Simulation summary

Crystal, Symmetry, System, Method, Result
CuAgNiCo, Pmm2, uniaxially strained by -0.5% along [001], MACE-MPA-0 (machine-learned potential), volume per atom 13.1 Å³/atom
AuCuCs2Cl2Br4, I4/mmm, uniaxially strained by -3% along [100], PBE0, calculated electronic band gap 1.81 eV